Simulation summary

monoclinic Zr4AlSb5 [P21] by r2SCAN+rVV10 -> E_form -0.6 eV atom⁻¹
orthorhombic Zr6SnSi2 [Pnma] by r2SCAN meta-GGA -> E_form -0.6 eV atom⁻¹
orthorhombic RbScCl3 [Pnma] by HSEsol -> E_form -2.1 eV atom⁻¹
NaGaH4 [Cmcm] by r2SCANh -> E_form -0.2 eV atom⁻¹
triclinic NiCO3·5H2O [P1] by r2SCAN+rVV10 -> E_form -1.1 eV atom⁻¹
rhombohedral FeV(BO3)2 [R-3] by r2SCAN+U -> E_form -2.4 eV atom⁻¹
rhombohedral YCoCdZn3 [R3m] by r2SCAN meta-GGA -> E_form -0.2 eV atom⁻¹
monoclinic Fe3TaO7 [C2/m] by r2SCAN+U+rVV10 -> E_form -2.0 eV atom⁻¹
triclinic Tc2As3 [P-1] by HSE06 hybrid DFT -> E_form -0.4 eV atom⁻¹
Mg2CrAu [P4/mmm] by r2SCAN meta-GGA -> E_form -0.3 eV atom⁻¹
hexagonal TaReB4 [P-6m2] by r2SCAN meta-GGA -> E_form -0.4 eV atom⁻¹
tetragonal V4O5 [I4/m] by HSE06 hybrid DFT -> E_form -2.6 eV atom⁻¹
Al2SiN3 [Pmn21] by r2SCAN meta-GGA -> E_form -1.3 eV atom⁻¹
orthorhombic ScGaAl2O6 [Pna21] by r2SCAN meta-GGA -> E_form -3.1 eV atom⁻¹
orthorhombic NdRu2O5 [Pnma] by HSE06 hybrid DFT -> E_form -1.8 eV atom⁻¹
orthorhombic V2NiCuSi2 [Pmn21] by r2SCAN meta-GGA -> E_form -0.5 eV atom⁻¹
cubic Ta6IrAu [Pm-3] by r2SCAN meta-GGA -> E_form -0.3 eV atom⁻¹
cubic Y3ZrH8 [Pm-3m] by r2SCAN meta-GGA -> E_form -0.8 eV atom⁻¹
tetragonal Hg7BeSe8 [P-42m] by r2SCAN+rVV10 -> E_form -0.3 eV atom⁻¹
cubic SrRuO3 [Pm-3m] by r2SCAN meta-GGA -> E_form -2.0 eV atom⁻¹
VCoP [Pnma] by r2SCAN meta-GGA -> E_form -0.8 eV atom⁻¹
Ho2CrO5 [C2/c] by r2SCAN+U -> E_form -3.3 eV atom⁻¹
orthorhombic AuAl5Si4 [Cmcm] by r2SCAN meta-GGA -> E_form 0.0 eV atom⁻¹
hexagonal Mn2Ga [P63/mmc] by r2SCAN meta-GGA -> E_form -0.2 eV atom⁻¹
monoclinic AlGe3N5 [P21] by r2SCAN meta-GGA -> E_form -0.4 eV atom⁻¹
Tb2FeNiC2 [P42/mnm] by r2SCAN meta-GGA -> E_form -0.4 eV atom⁻¹
monoclinic Nb5N2 [P21] by r2SCAN meta-GGA -> E_form -0.9 eV atom⁻¹
monoclinic Mg3(PO4)2·8H2O [C2/c] by r2SCAN+rVV10 -> E_form -1.7 eV atom⁻¹
tetragonal Ba5CAs2 [I-42d] by r2SCAN meta-GGA -> E_form -0.8 eV atom⁻¹
tetragonal ZrAsF [P4/nmm] by r2SCAN+rVV10 -> E_form -2.3 eV atom⁻¹
rhombohedral Hf3CN [R3m] by r2SCAN meta-GGA -> E_form -1.3 eV atom⁻¹
tetragonal Y4FeAs4O [I4mm] by r2SCAN+rVV10 -> E_form -1.8 eV atom⁻¹